Computed values

crystal & space group & case & functional & specific surface energy [J/m2] \\
\hline
ZrHf$_{2}$SrN$_{4}$ & R$\bar{3}$m, No. 166 & (01$\bar{1}$8)-oriented surface & r²SCAN & 1.23 \\
Pd$_{4}$Y$_{3}$ & R$\bar{3}$, No. 148 & (4$\bar{3}$$\bar{1}$1)-oriented surface & r²SCAN & 1.24 \\
Al$_{2}$ZrGe & I4/mmm, No. 139 & (114)-oriented surface & r²SCAN & 0.87 \\
NiTe$_{3}$ & C2/m, No. 12 & (11$\bar{3}$)-oriented surface, NM calculation & r²SCAN+rVV10 & 0.28 \\